Computed values

When rhombohedral SrSnS3 (No. 167) is calculated with HSE06, the lowest zone-center optical phonon frequency (negative if imaginary) is -78.50 cm⁻¹. When trigonal In2GaN2As (No. 156) (with the lattice vectors of In2AlN2As) is calculated with PET-OMat-S (machine-learned potential), the lowest zone-center optical phonon frequency (negative if imaginary) is 22.94 cm⁻¹. We ran PBEsol on tetragonal ScMo5 (No. 123) and found that its lowest zone-center optical phonon frequency (negative if imaginary) is 93.37 cm⁻¹, its basal-plane resistivity due to electron-phonon scattering at 300 K is 9.920 μΩ·cm, its phonon-limited electrical resistivity ρ_c at 300 K is 25.49 μΩ·cm, its EPC constant λ is 0.371 and its electron mean free path at 300 K is 8.082 nm. We ran PBEsol on trigonal SnSi5C6 (No. 157) and found that its lowest zone-center optical phonon frequency (negative if imaginary) is 187.1 cm⁻¹, its mean clamped-ion dielectric constant is 7.686, its average lattice thermal conductivity at 300 K is 147.1 W/m·K, its lattice thermal conductivity perpendicular to the c axis at 300 K is 143.3 W/m·K, its κ_L,c(300 K) is 154.8 W/m·K and its isotopically pure lattice thermal conductivity κ_pure at 300 K, averaged over x, y and z is 166.6 W/m·K. When hexagonal ZrPdSn (No. 186) is calculated with PBEsol, the lowest zone-center optical phonon frequency (negative if imaginary) is 87.80 cm⁻¹. When cubic Ba2SrWO6 (No. 225) (with the lattice vectors of Ba2CaWO6) is calculated with HSEsol, the lowest zone-center optical phonon frequency (negative if imaginary) is -166.7 cm⁻¹. When monoclinic Fr2Ag3I2Br3 (No. 12) is calculated with PET-MAD-S 1.6 (machine-learned potential), the lowest zone-center optical phonon frequency (negative if imaginary) is -33.02 cm⁻¹. We ran MACE-MPA-0 (machine-learned potential) on ZnPtAl5 (P4/mmm) and found that its lowest zone-center optical phonon frequency (negative if imaginary) is 69.66 cm⁻¹. When cubic Cu2Si (No. 225) (with the lattice vectors of Cu2Ge) is calculated with r²SCAN, the lowest zone-center optical phonon frequency (negative if imaginary) is 134.2 cm⁻¹. When V2TiSiC4 (P3m1) (+2.25% uniaxial strain along [0001], other dimensions held) is calculated with HSE06, the lowest zone-center optical phonon frequency (negative if imaginary) is 106.1 cm⁻¹. We ran PBEsol on monoclinic PbCd3S4 (No. 8) and found that its lowest zone-center optical phonon frequency (negative if imaginary) is 32.79 cm⁻¹, its mean clamped-ion dielectric constant is 7.356 and its zero-frequency electronic refractive index (directional average) is 2.712. When monoclinic ZnCd3SSe2Te (No. 8) (under uniaxial strain of +3% in the [010] direction, other dimensions fixed) is calculated with Stillinger-Weber (force field), the lowest zone-center optical phonon frequency (negative if imaginary) is 66.48 cm⁻¹. When trigonal AgAlS2 (No. 156) (biaxial ε_∥ = -1.5%, (0001) plane) is calculated with r²SCAN, the lowest zone-center optical phonon frequency (negative if imaginary) is 34.28 cm⁻¹, the mean clamped-ion dielectric constant is 6.905, the zero-frequency electronic refractive index (directional average) is 2.628 and the refractive index difference n_e − n_o is 0.221. When unstrained AgAlS2 (chalcopyrite, I-42d) is measured, the refractive index is 2.3. When orthorhombic AgBiSF2 (No. 63) is calculated with PET-OMAD-S (machine-learned potential), the lowest zone-center optical phonon frequency (negative if imaginary) is 34.57 cm⁻¹. We ran r²SCAN on triclinic Mg2Zn3CdSe4Te2 (No. 1) and found that its lowest zone-center optical phonon frequency (negative if imaginary) is 45.49 cm⁻¹, its mean clamped-ion dielectric constant is 5.989 and its zero-frequency electronic refractive index (directional average) is 2.447. When Cd3HgSTe3 (Pm) (at 3 GPa) is calculated with HSE06, the lowest zone-center optical phonon frequency (negative if imaginary) is 16.73 cm⁻¹.